| Crystal | System | Method | Remark | Base-10 logarithm of the forward reaction rate (s⁻¹ per vacant site) for the gaseous reactant at 1 Torr and 100 °C | Base-10 logarithm of the forward reaction rate (s⁻¹ per vacant site) for the gaseous reactant at 1 Torr and 200 °C | Base-10 logarithm of the forward reaction rate (s⁻¹ per vacant site) for the gaseous reactant at 1 Torr and 300 °C | Base-10 logarithm of the forward reaction rate (s⁻¹ per vacant site) for the gaseous reactant at 1 Torr and 400 °C | log_10 k(100 °C) for barrier crossing by the adsorbed reactant (k in s⁻¹) | log_10 k(200 °C) for barrier crossing by the adsorbed reactant (k in s⁻¹) |
|---|---|---|---|---|---|---|---|---|---|
| low-cristobalite SiO2(101) carrying 4.9 single (Q³) SiOH groups per 100 Å² | reaction O-SiH(NMe2)2* + H2O → O-Si(NMe2)2(OH)* + H2 (co-reactant's ligand exchange; following O-H* + SiH(NMe2)3 → O-SiH(NMe2)2* + HNMe2; the grafted Si is bonded to one O of the surface), simulation cell of area 1.63 nm² | transition-state theory on HSE06-D3(BJ)//r²SCAN+rVV10 with a ωB97M-V cluster correction | r2SCAN+rVV10 missed its lab check on barriers; a higher saddle may lie on the way | -14.8 | -11.4 | -9.2 | -7.6 | -12.4 | -7.3 |